Computed values

* Sr7LaIr4Nb4O24 (P1): DFT-r2SCAN bulk modulus K 186 GPa
* Cr6 Hf4 Mn1 O32 V1 (Cm): r²SCAN+rVV10 bulk modulus K 32 GPa
* Ni6CuZnN2 (Pm-3m): DFT-PBEsol (remark: the magnetic order is undecided) magnetization M 0.0 μB/atom
* (001) Ge2 Sb1 Te1 Zr2 surface (Pmma), slab: large: RPBE E$_{ads}$(H) from RPBE 0.16 eV, OH adsorption energy (RPBE) 0.44 eV, ΔE(*H) − ΔE(*OH) (GGA-RPBE) -0.28 eV
* Co1 Ni9 (Cmcm): DFT-r2SCAN elastic shear modulus 93 GPa, Young's modulus E 244 GPa
* Ni2 Si2 Sm1 (I4/mmm): DFT-r2SCAN heat of formation -0.9 eV per atom
* Ga4SeS3 (P63/mmc): r²SCAN+rVV10 volume per atom 22 Å3/atom
* Al2 B9 Nd2 (I4/mmm): DFT-r2SCAN (remark: 4f moments left out) magnetization M 0.0 μB/atom
* (051) Co2 Ni1 Si6 surface (Immm), no spin: DFT-r2SCAN surface energy 1.8 J/m^2
* In1 S3 Sc1 Sn1 (P2$_{1}$/m): r²SCAN+rVV10 heat of formation -1.2 eV per atom
* (010) Cu9 O24 Ta8 surface (C2/m): DFT-r2SCAN E$_{vac}$ − E$_{F}$ 4.2 eV
* In18 N19 Zr36 (P3m1), neutral N vacancy defect: DFT-r2SCAN total magnetic moment change ΔM upon vacancy formation 0.00 Bohr magnetons